At the MACE-MPA-0 (machine-learned potential) level, monoclinic BiO4Rb2Sb [C2, monoclinic] shows a formation energy per atom of -1.57 eV/atom. According to PET-OMat-S (machine-learned potential), trigonal ordered Ge0.75Si0.25 [P-3m1, trigonal] has a mean phonon thermal conductivity κ_ph at a temperature of 300 K of 34.53 W/mK, a phonon thermal conductivity perpendicular to the c-axis at 300 K of 38.86 W/mK, a lattice thermal conductivity in the c direction at 300 K of 25.87 W/mK and an isotropic average of the lattice thermal conductivity tensor at 300 K in the absence of isotopic disorder of 38.26 W/mK. At the GGA-PBEsol level, trigonal CdSb2 [P-3m1, trigonal] shows a lowest zone-center optical phonon frequency (negative if imaginary) of 92.80 cm-1, an ab-plane electron-phonon resistivity at 300 K of 20.67 uOhm cm, a phonon-limited resistivity along the c axis at 300 K of 21.14 uOhm cm, an electron-phonon interaction constant lambda of 0.822 and a conduction-electron mean free path at 300 K of 6.564 nm. According to HSE, orthorhombic CMo2N3Nb2 [Pmm2, orthorhombic] (on the lattice of Ta2Nb2CN3) has a DOS near E_F (about ±0.2 eV) of 0.234 states/eV per atom. According to r²SCAN, BeHg3S2Se2 [Fmm2] has an atomic volume of 24.1 Å^3/atom. According to GGA-PBEsol, trigonal Ga4In2P3Sb3 [P3m1, trigonal] (remark: without LO-TO splitting) has a maximum zone-center phonon frequency (no LO-TO splitting) of 344 cm-1. At the GGA-PBEsol level, VPtGe [P21/m] shows a lowest zone-center optical phonon frequency (negative if imaginary) of 100.0 cm-1. According to DFT-LDA, cubic Ag3Ga [Pm-3m, cubic] (+0.8% biaxial strain in the (111) plane) has a DOS near E_F (about ±0.2 eV) of 0.302 states/eV per atom, an avg. Fermi velocity v_F of 11.56 10⁵ m/s, an energy difference ΔE with respect to the unstrained lattice of 1.139 meV per atom and a mean in-plane normal stress in the tension-positive convention of 1.379 GPa. At the r²SCAN level, rhombohedral CoCuRu2 [R-3m, rhombohedral] shows a formation energy per atom of 0.25 eV/atom. According to GGA-PBEsol, orthorhombic B2NP [Pmn21, orthorhombic] has a G_VRH of 205.1 GPa, a Young's modulus E in the Hill approximation of 473.6 GPa, a Poisson's ratio (Hill) of 0.154, a Vickers hardness (empirical model) of 30.97 GPa and a longitudinal sound speed in the polycrystalline material of 12.46 km s⁻¹. According to r²SCAN+SOC, trigonal N3Ti2Y [P-3m1, trigonal] has a formation energy per atom of -1.85 eV/atom. According to DD-r²SCANH, monoclinic Al2Se5 [C2/m, monoclinic] (-3% uniaxial strain along [010]) (remark: doubtful: the step to a band edge, which was taken from another method's bands, may not hold here) has a calculated bandgap energy of 2.44 eV.